Calculated properties

crystal & method & remark & adsorption energy (negative values indicate binding) [eV] & E$_{form}$ using CH$_4$ gas and H$_2$ gas as references [eV] \\
\hline
CH$_3$CCH_ads on iridium (111) & optB88-vdW//rev-vdW-DF2 & the same calculation in rev-vdW-DF2 missed its lab check & -2.91 & 1.86 \\